Computed values

HSE06+D3(BJ) gives C10H12Sb2O4 (space group P-1) a volume per atom of 11.6 Å3/atom.

DFT (r2SCAN) predicts that Rb2CaMgAs2 (space group P-4m2) has a VRH shear modulus G of 14.72 GPa, a Young's modulus (Voigt–Reuss–Hill average) of 37.11 GPa, a C11 of 54.52 GPa, a C12 of 12.18 GPa and a C13 of 15.42 GPa.

DFT (r2SCAN) gives SrZnSi (space group P-6m2) a bulk modulus of 55 GPa.

DFT (r2SCAN) predicts that Na5H4F (space group R-3m) (+1% biaxial strain in the (0001) plane) has a volume per atom of 13.5 Å3/atom.

r²SCAN0 predicts that VGaF3 (space group Pm-3m) (+2% biaxial strain in the (001) plane, other dimensions held) has a largest on-site spin moment of 2.442 μ_B, a strain energy of 6.827 meV atom⁻¹ and an avg. in-plane stress (+ = tension) of 3.701 GPa.

DFT-PBEsol gives Sn2HgBi2 (space group I4/mmm) an electronic density of states near the Fermi level (within about 0.2 eV) of 0.334 states/eV per atom.

DFT (r2SCAN) gives Na2MgSnS4 (space group I-42m) an enthalpy of formation of -1.15 eV atom⁻¹.

hybrid DFT (HSE06) gives BaSrLaBiO6 (space group Cm) a density ρ of 6.770 g cm⁻³, a mean nearest-neighbour (NN) spacing of 2.227 angstrom, an a-axis lattice constant of 10.53 angstrom, a cell length b of 6.149 angstrom, a unit-cell edge length c of 6.164 angstrom and a ∠(a, c) of the conventional cell of 124.7 deg.